First-principles data

MoFeCuMg (space group P4mm) | PET-OMat-S (machine-learned potential) | c44: 90.72 GPa | VRH Poisson's ratio: 0.318 | polycrystalline longitudinal sound velocity: 5.222 km/s | transverse elastic wave velocity in the polycrystal: 2.699 km/s | Debye temperature from elastic constants: 369.8 K
hexagonal PtAg (space group P63/mmc, no. 194) | PET-OMat-S (machine-learned potential) | c44: 29.46 GPa | VRH Poisson's ratio: 0.348 | polycrystalline longitudinal sound velocity: 3.863 km/s | transverse elastic wave velocity in the polycrystal: 1.864 km/s | Debye temperature from elastic constants: 245.4 K